{"formula": "NaTaOCl4", "sg": "C2", "case": "ε_biax = -1.6% in the (100) plane", "xc": "r²SCAN+D3(BJ)", "remark": "without LO-TO splitting", "maximum zone-center phonon frequency (no LO-TO splitting) [cm-1]": 546}
{"formula": "Rb2NaMgF6", "sg": "Fm-3m", "xc": "HSE06 hybrid DFT", "Hill shear modulus [GPa]": 13.13, "VRH Young's modulus [GPa]": 35.40, "second-order elastic constant C11 [GPa]": 57.78, "second-order elastic constant C12 [GPa]": 29.47, "second-order elastic constant C44 [GPa]": 12.48, "isotropic Poisson ratio (VRH)": 0.348}
{"formula": "ordered AuIn0.5Al0.5Te2", "sg": "I-4", "xc": "HSE12+SOC", "calculated Eg (direct) [eV]": 0.622}
{"formula": "ordered CaS0.5Te0.5", "sg": "R-3m", "xc": "PBEsol+D3(BJ)", "calculated Eg (direct) [eV]": 2.127}